Calculated properties

| Crystal | Space group | System | Theory | Remark | ⁹¹Zr nuclear quadrupole coupling constant (NQCC) [MHz] |
|---|---|---|---|---|---|
| monoclinic ZrO2 | - | defect pair of Ta substituting for Zr and Cl substituting for O, charge 0, spin 1, on the O site with 3 Zr at a mean 2.09 Å, about C1 symmetry, nucleus: Zr with 7 O at 2.05 to 2.28 Å, 3.19 Å from the atom with the most spin | DD-PBE0 on HSE06 geometries | not checked against measurements; the sign means little, as η is near 1 | -10.2 |
| HfZrO4 | Pc, No. 7 | Rh substituting for Hf, polar orthorhombic phase, Hf and Zr in alternate (001) planes, charge 0, spin 1/2, about C1 symmetry, nucleus: Zr with 7 O at 2.08 to 2.30 Å, 3.65 Å from the atom with the most spin | DD-PBE0 on HSE06 geometries | not checked against measurements | 26.4 |